r2SCAN-D4/SMD//B3LYP-D4 gives the reaction in water with H2O2 and Si(OH)3(OGa(OH)2(H2O)) as reactants and Ga(OH)2(OOH)(H2O) and Si(OH)4 as products (undissociated species, c = 1 mol/L, pure H2O as implicit solvent only) (remark: checked against only a few measurements) a Gibbs energy of reaction at 25 °C of 20.6 kJ/mol.
LC-ωPBE-D3(BJ)/SMD//B3LYP-D4 gives the aqueous reaction H3PO4 + Zn(OH)(TeH)(H2O)2 → Zn(OH)(OP(O)(OH)2)(H2O)2 + TeH2 (undissociated species, c = 1 mol/L, pure H2O as implicit solvent only) (remark: checked against only a few measurements) a Gibbs energy of reaction at 25 °C of -4.1 kJ/mol.
PBE0-D3(BJ)/SMD//B3LYP-D4 predicts that the aqueous-phase reaction between SiH(CH3)2(OSiH3) and HF forming SiHF(CH3)2 and SiH3(OH) (undissociated species, c = 1 mol/L, pure H2O as implicit solvent only) (remark: checked against only a few measurements; the continuum hydrates HF too weakly) has a Gibbs energy of reaction at 25 °C of -31.1 kJ/mol.
PBE0-D3(BJ)/SMD//B3LYP-D4 predicts that the aqueous-phase reaction between S(O)2(OH)(OOH) and SiH(SiH3)(OSiH3)2 forming H2SO4 and SiH(OSiH3)3 (undissociated species, c = 1 mol/L, pure H2O as implicit solvent only) (remark: checked against only a few measurements) has a Gibbs energy of reaction at 25 °C of -547.7 kJ/mol.